Simulation summary

Within a thermal average over PBEsol's bands (fitted to HSE06's), LiPN2 [I-42d, no. 122] is found to have a hole conductivity effective mass (HSE06 bands) of 1.257 m₀.

WSe2 (tungsten selenide) [R3m, no. 160] was studied in a thermal average over PBEsol's bands (fitted to HSE06's), where its hole conductivity effective mass (HSE06 bands) equals 0.688 m₀.